Calculated properties

compound  symmetry  system  functional  remark  formation energy [eV]
Nb4AlB  P4/mcc, tetragonal  neutral boron-on-aluminum antisite defect, 24-atom cell, from the pure elements  SevenNet-0 (machine-learned potential)  -  0.1
Ge6SiC  R3m, rhombohedral  neutral germanium vacancy (site 1 of 6), 32-atom cell, from the pure elements  DFT-PBEsol  -  1.8
ordered Si1.5Ge0.5C  Pmn2_1, orthorhombic  neutral silicon-on-germanium antisite defect, 24-atom cell, from the pure elements  MACE-MPA-0 (machine-learned potential)  -  -0.1
Sc3GaN  Pm-3m, cubic  neutral gallium-on-nitrogen antisite defect, 35-atom cell, from the pure elements  DFT (r2SCAN)  doubtful  8.0
Sr2RuPt3Ge4  P-4m2, tetragonal  neutral native platinum interstitial, 30-atom cell, from the pure elements  DFT-PBEsol  -  1.7
Y3RuGa3Ge2  P31m, trigonal  neutral germanium-on-gallium antisite defect, 27-atom cell, from the pure elements  DFT-PBEsol  -  0.1
Zn3S2Se  I-4m2, tetragonal  neutral sulfur-on-selenium antisite defect, 30-atom cell, from the pure elements  DFT (r2SCAN)  -  -0.3
NbW3S6Se2  P-6m2, hexagonal  neutral sulfur vacancy (site 1 of 3), 36-atom cell, from the pure elements  r2SCAN+rVV10  -  3.8
HfPdZn4  P6/mmm, hexagonal  neutral interstitial nitrogen, 36-atom cell, from the pure elements  hybrid DFT (HSE06)  doubtful: it includes the strain energy of another functional's geometry  -0.3
Au8Al  C2/m  neutral Au vacancy (site 1 of 3), 27-atom cell, Au-rich  DFT (r2SCAN)  -  0.3
scheelite YLF  -  neutral yttrium-on-lithium antisite defect, 24-atom cell, from the pure elements  r2SCAN+D3(BJ)  -  3.4
GaAl3PSb3  R3m  neutral Ga vacancy, 32-atom cell, from the pure elements  PET-OMAD-S (machine-learned potential)  -  2.9
NbCo7  Fm-3m, cubic  neutral cobalt-on-niobium antisite defect, 32-atom cell, Nb-rich  DFT (r2SCAN)  -  -0.9
CuSnSb2  I-42d, tetragonal  neutral antimony vacancy, 32-atom cell, from the pure elements  DFT (r2SCAN)  -  2.3
RbSnBi  P6_3mc, hexagonal  neutral tin vacancy, 24-atom cell, from the pure elements  AM05  doubtful: it includes the strain energy of another functional's geometry  1.3
ordered In1.5Ga0.5NAs  Amm2, orthorhombic  neutral arsenic vacancy, 32-atom cell, from the pure elements  hybrid DFT (HSE06)  doubtful: it includes the strain energy of another functional's geometry  0.8